Calculated properties

| crystal | symmetry | theory | electron density-of-states effective mass [m_e] | effective density of states at the conduction band edge at 300 K [cm⁻³] | energy separation between the two lowest conduction bands [eV] | effective hole mass [m_e] | density of states effective mass of holes [m_e] | effective valence band density of states (300 K) [cm⁻³] |
|---|---|---|---|---|---|---|---|---|
| CaSn(CO₃)₂ | R-3, #148 | r²SCAN | 3.6 | 1.7e+20 | 0.84 | 4.6 | 12 | 1.1e+21 |